Task: estimate the PBE result for tetragonal AuBe₁₂ (I4/mmm).
Answer: density 4.42 g cm⁻³, energy relative to competing phases 114 meV per atom, E_coh 3.61 eV per atom and D(EF) 0.24 per eV per atom

Q: What does r²SCAN give for LiCu5P2 (Immm)?
A: The density is 5.99 g cm⁻³, the energy relative to competing phases is 37 meV per atom, the E_coh is 3.68 eV per atom and the D(EF) is 0.24 per eV per atom.

Q: What does r2SCAN+rVV10 give for triclinic Zn₂Ga₂Te₃Cl₄ (P1)?
A: The density is 4.13 g cm⁻³ and the E_coh is 2.94 eV per atom.

Task: estimate the r²SCAN result for orthorhombic AlSbO₄ (Cmmm).
Answer: density 5.77 g cm⁻³, energy relative to competing phases 7 meV per atom and E_coh 5.22 eV per atom

Task: estimate the r²SCAN result for AlICl4 (C2/c).
Answer: density 2.78 g cm⁻³, energy relative to competing phases 39 meV per atom and E_coh 2.88 eV per atom

Task: estimate the r²SCAN result for cubic MgHf₃N₄ (Pm3̄m).
Answer: density 11.33 g cm⁻³, energy relative to competing phases -18 meV per atom, E_coh 6.82 eV per atom and D(EF) 0.14 per eV per atom

Q: What does r²SCAN give for orthorhombic Y₄SiSb₂Br (Pmmm)?
A: The density is 5.18 g cm⁻³ and the D(EF) is 0.293 per eV per atom.

Q: What does PBE give for orthorhombic LuBN (Cmcm)?
A: The density is 10.01 g cm⁻³, the energy relative to competing phases is 62 meV per atom, the E_coh is 6.46 eV per atom and the D(EF) is 0.21 per eV per atom.

Task: estimate the r2SCAN+rVV10 result for orthorhombic CsBePO₄ (Pnma).
Answer: density 4.03 g cm⁻³, energy relative to competing phases -93 meV per atom and E_coh 5.55 eV per atom

Task: estimate the r2SCAN+rVV10 result for tetragonal SrMnSn (P4/nmm).
Answer: density 5.24 g cm⁻³, energy relative to competing phases -7 meV per atom, E_coh 3.51 eV per atom and D(EF) 0.00 per eV per atom

Task: estimate the r2SCAN+rVV10 result for AgTmTe2 (P3m1).
Answer: density 7.18 g cm⁻³ and energy relative to competing phases 37 meV per atom
Experiment gives it a density of 7.93 g/cm³ (trigonal, CuScS2 type, X-ray).

Q: What does r2SCAN+rVV10 give for monoclinic Rb₂GeS₂ (P2₁/m)?
A: The density is 3.41 g cm⁻³, the E_coh is 3.45 eV per atom and the D(EF) is 0.057 per eV per atom.

Q: What does r²SCAN give for orthorhombic NiIr₃Be₂ (Cmcm)?
A: The density is 15.79 g cm⁻³, the energy relative to competing phases is 72 meV per atom, the E_coh is 5.93 eV per atom and the D(EF) is 0.59 per eV per atom.

Q: What does r2SCAN+rVV10 give for orthorhombic KNa₂Bi₃ (Pmmm)?
A: The density is 6.53 g cm⁻³, the energy relative to competing phases is 23 meV per atom, the E_coh is 2.20 eV per atom and the D(EF) is 0.32 per eV per atom.

Q: What does r²SCAN give for KW2O6 (Fm-3m)?
A: The density is 7.27 g cm⁻³, the energy relative to competing phases is 34 meV per atom, the E_coh is 6.10 eV per atom and the D(EF) is 0.15 per eV per atom.

Q: What does r2SCAN+rVV10 give for orthorhombic NaSrSb (Pnma)?
A: The density is 4.08 g cm⁻³, the energy relative to competing phases is 7 meV per atom and the E_coh is 2.98 eV per atom.

Task: estimate the r²SCAN result for tetragonal Nb₂Ir₂SnSb (P4̄m2).
Answer: density 11.24 g cm⁻³, energy relative to competing phases 75 meV per atom, E_coh 6.04 eV per atom and D(EF) 0.57 per eV per atom

Q: What does r²SCAN give for tetragonal Tl₄GeO₄ (I4₁/a)?
A: The density is 7.63 g cm⁻³ and the E_coh is 3.73 eV per atom.

Task: estimate the r²SCAN result for SrIn2O4 (Fd-3m).
Answer: density 5.96 g cm⁻³ and E_coh 4.75 eV per atom

Task: estimate the r2SCAN+D4 result for orthorhombic Bi₂TeO₆ (Cmce).
Answer: density 8.91 g cm⁻³ and energy relative to competing phases 9 meV per atom

Q: What does r2SCAN+rVV10 give for YBiN2 (R-3m)?
A: The density is 8.68 g cm⁻³ and the E_coh is 4.77 eV per atom.

Q: What does r2SCAN+rVV10 give for orthorhombic SiB₃N₃H₄ (Pmn2₁)?
A: The density is 1.44 g cm⁻³, the energy relative to competing phases is 13 meV per atom and the E_coh is 5.07 eV per atom.

Q: What does r²SCAN give for monoclinic Zn₂Si₂O₃(PO₄)₂ (C2)?
A: The density is 2.89 g cm⁻³.

Q: What does r²SCAN give for monoclinic XeIBr (P2₁/c)?
A: The density is 3.58 g cm⁻³, the energy relative to competing phases is 10 meV per atom and the E_coh is 0.92 eV per atom.

Q: What does r²SCAN give for monoclinic Cs₂CdTiSe₄ (C2/c)?
A: The density is 4.37 g cm⁻³, the energy relative to competing phases is 34 meV per atom and the E_coh is 3.46 eV per atom.

Q: What does r²SCAN give for cubic Zr₃TlN (Pm3̄m)?
A: The density is 8.90 g cm⁻³, the energy relative to competing phases is 122 meV per atom, the E_coh is 5.63 eV per atom and the D(EF) is 0.85 per eV per atom.

Task: estimate the r²SCAN result for skutterudite ThPt₄Ge₁₂.
Answer: density 9.74 g cm⁻³, energy relative to competing phases 17 meV per atom, E_coh 4.82 eV per atom and D(EF) 0.41 per eV per atom

Task: estimate the r2SCAN+rVV10 result for CsCl-type RbH.
Answer: density 3.26 g cm⁻³, energy relative to competing phases 20 meV per atom and E_coh 1.84 eV per atom
Experiment gives RbH (Fm-3m) a cohesive energy of 1.82 eV per atom. Experiment gives RbH (rock salt, Fm-3m) a density of 2.6 g/cm³ (direct determination).

Q: What does r²SCAN give for cubic Pd₄Be₃Al (Im3̄m)?
A: The density is 8.27 g cm⁻³, the E_coh is 4.53 eV per atom and the D(EF) is 0.376 per eV per atom.

Q: What does r²SCAN give for cubic Sc₆TlPbC₂ (Fm3̄m)?
A: The density is 6.23 g cm⁻³, the energy relative to competing phases is -13 meV per atom and the D(EF) is 0.40 per eV per atom.

Task: estimate the r²SCAN result for tetragonal CsCo₂Sb₂ (I4/mmm).
Answer: density 5.97 g cm⁻³, energy relative to competing phases 168 meV per atom, E_coh 3.16 eV per atom and D(EF) 0.34 per eV per atom

Task: estimate the r²SCAN result for orthorhombic Cs₂LiAsO₄ (Cmc2₁).
Answer: density 4.55 g cm⁻³, energy relative to competing phases -10 meV per atom and E_coh 4.09 eV per atom